At the optB88-vdW//rev-vdW-DF2 level, the dissociation of adsorbed AlH2I into adsorbed AlH2 and I on the Al/Ir-terminated IrAl(110) surface (remark: this method puts whole depositions too far uphill; a bond is so stretched that an adsorbate may be little more than its pieces) shows a reaction energy relative to isolated adsorbed species, without coadsorbate interactions of 0.02 eV. According to HSE06 hybrid DFT, a lithium dopant on a hafnium site in monoclinic hafnium dioxide [P21/c] (charge -2, spin 1/2, about C1 symmetry, nucleus: Li with 5 O at 1.93 to 2.27 Å, part of the defect, 2.18 Å from the atom with the most spin) (remark: this charge is never the stable one) has a smallest-magnitude principal value of the ⁷Li hyperfine tensor of 2.63 MHz, a ⁷Li principal hyperfine coupling constant of intermediate magnitude of -3.69 MHz and a ⁷Li principal hyperfine coupling constant of largest magnitude of -4.01 MHz.